According to HSE06 hybrid DFT, Ta2W5 (R-3m) has a calculated band gap of 0.0 eV.

According to GGA-PBEsol, CsFeSb (P4/nmm) (at 2 GPa) has a net moment of 0.0 μB/atom.